Relaxed structures from a DFT study of the recoil ejection of F from the surface of initially bare amorphous HfO2, then modified (added HF: 0.8 per nm²)

They can include metastable forms, forms that only their symmetry keeps from distorting, and reference structures, such as a clean host or a free molecule. Many lattices were held, and may come from another functional. Learned potentials proposed many of the starting structures, and made any amorphous part.

A slab (1 F, 7 H, 28 Hf and 59 O atoms), relaxed in r2SCAN with the first 49 atoms held:
95
Lattice="11.0452 0 0 -0.3012 10.8186 0 0 0 25.5" pbc="T T F"
H 3.936 6.808 2
O 4.147 7.473 2.655
H 0.503 1.544 3.021
H 2.618 3.776 3.006
O 1.034 0.885 3.479
O 1.971 3.436 3.627
H 6.892 8.544 3.691
O 1.544 9.102 3.869
O 9.528 8.735 4.066
Hf 3.057 7.979 4.209
H 4.377 10.627 4.22
O 2.018 6.307 4.3
O 4.565 9.685 4.311
O 6.901 8.257 4.61
Hf -0.088 9.996 4.558
O 10.165 4.413 4.75
Hf 2.333 1.742 4.914
O 4.261 1.958 4.916
Hf 1.026 4.792 4.981
H 6.879 6.044 4.958
O 9.872 0.572 5.287
O 6.962 5.309 5.578
O 7.571 2.533 5.751
Hf 8.725 8.243 5.782
O 1.72 0.124 5.932
Hf 5.617 9.168 6.042
O 1.548 3.061 6.129
Hf 8.717 4.309 6.109
O 3.958 7.954 6.117
Hf 5.618 2.347 6.356
O 9.403 6.454 6.389
O 10.53 9.066 6.431
O 5.564 0.263 6.567
Hf 8.797 1.012 6.78
O 7.66 9.826 6.836
O 0.983 5.385 6.872
O 5.046 4.194 6.951
O 6.887 7.56 6.973
O 9.74 2.813 7.215
Hf 6.206 5.764 7.69
O 1.466 8.172 7.661
Hf 0.733 10.249 7.7
Hf -0.152 6.857 7.828
Hf 0.517 3.438 7.92
O 7.726 4.499 7.956
O 4.279 2.079 8.061
O 6.846 1.814 8.203
Hf 3.387 7.977 8.179
O 5.192 9.052 8.168
O 9.934 0.194 8.287
O 4.173 6.14 8.312
O 0.978 1.49 8.365
O 2.809 10.183 8.545
Hf 5.141 0.29 8.636
O 10.328 5.056 8.612
Hf 4.016 3.957 8.747
Hf 7.39 8.715 8.74
O 9.419 8.088 8.828
O 2.047 4.07 9.131
O 6.785 6.888 9.402
Hf 7.471 3.129 9.613
O 5.77 4.429 9.622
O 6.678 10.44 9.567
O 0.47 9.937 9.713
O 0.469 6.848 9.948
Hf 10.751 1.05 10.014
O -0.057 3.131 10.172
O 3.054 8.127 10.255
O 8.749 1.659 10.392
O 4.45 0.221 10.521
O 3.827 2.857 10.577
Hf 10.396 5.159 10.597
O 8.406 4.72 10.677
Hf 2.283 10.081 10.748
Hf 10.282 8.553 10.788
O 7.93 8.662 10.926
Hf 1.933 3.283 10.996
O 1.546 1.256 11.098
O 6.318 2.547 11.185
O 3.424 5.254 11.202
Hf 7.587 6.537 11.186
Hf 7.677 10.761 11.245
O 9.693 10.445 11.407
Hf 2.093 6.791 11.482
Hf 5.078 4.253 11.739
O 9.579 6.788 11.653
O 0.953 4.938 11.812
O 1.021 8.656 11.8
Hf 5.013 1.239 12.169
O 6.256 5.759 12.318
O 6.655 0.246 12.631
O 3.142 10.639 12.665
O 4.524 2.927 13.103
F 2.681 7.055 13.275
H 2.674 10.431 13.482
